Formula; Space group; System; Functional; Remark; net magnetic moment of the simulation cell (spin only) [μB]; Largest atomic spin magnetic moment [μB]
Zn4P6N12S; I-43m; tin substituting for phosphorus, 1 out of 12; LAK; -; 1; 0.072
In5Al3P3As5; Pm; neutral P vacancy (next to 1 Al and 3 In), 32-atom cell; HSE06; doubtful; 0.000; 0.000
Ga6N5P; R3; neutral N vacancy (site 1 of 3), 24-atom cell; PBEsol; doubtful; 0.079; 0.008
rhombohedral double perovskite TaBiBa2O6; -; lithium substituting for tantalum, 1 out of 4; HSE06; doubtful; 0.252; 0.025
InHS; P-1; arsenic substituting for sulfur, 1 out of 8; r2SCAN+D4; -; 1; 0.312
cubic calcium fluoride; -; tungsten substituting for calcium, 1 out of 8; WC; -; 4; 2.472
TiCu2Rb2S4; P42/mcm; indium substituting for titanium, 1 out of 4; r2SCAN+D3(BJ); doubtful: the moment doesn't fit the electron count, so bands are partly filled on this k-mesh; 0.856; 0.092
SnFeAg2Se4; Pmn21; vanadium substituting for tin, 1 out of 4; PBEsol; -; 1; 3.043
Zn2Cd3MgO6; Pm; copper substituting for zinc (site 1 of 2), 1 out of 4; r2SCAN+rVV10; -; 1; 0.646
selenium dioxide; Pmc21; gold substituting for selenium (site 2 of 2), 1 out of 8; TASK; -; 1.001; 0.348
8H-silicon carbide; -; iridium substituting for silicon (site 3 of 4), x_Ir = 12.5%; LDA; doubtful; 0.071; 0.052
Ru2CaBaO8; R-3; neutral oxygen monovacancy (3-fold site), cell size N_atoms = 36; r2SCAN; -; 12; 1.000